Computed values

crystal; space group; method; result
Ca2Pt4Ga3Ge; P-4m2, tetragonal; DFT-r2SCAN; "plasma frequency 3.94 eV; rms Fermi velocity ⟨v_F²⟩^(1/2) 5.04 ×10⁵ m/s; ρ0 × λ 16.7 ×10⁻¹⁶ Ω m²; minimum plasma energy ħω_p 2.70 eV; maximum plasma energy ħω_p 4.44 eV; resistivity–mean free path product along the best axis 13.3 ×10⁻¹⁶ Ω m²"
CoNi3Pt12; P4/mmm, tetragonal; DFT-r2SCAN; "magnitude of the Co spin magnetic moment with spin-orbit coupling 2.29 μB; magnitude of the Ni spin magnetic moment with spin-orbit coupling 0.99 μB; magnitude of the Pt spin magnetic moment with spin-orbit coupling 0.23 μB; total spin mag. moment incl. SO coupling 7.64 μB per formula unit"
VMnCo2; P4/mmm; DFT-r2SCAN; "saturation magnetisation μ_0M_s 0.94 T; spin polarisation P(EF) -88 %"
TaNiP2; Pnma, orthorhombic; DFT-r2SCAN; interband ε2 averaged over 800–2500 nm 35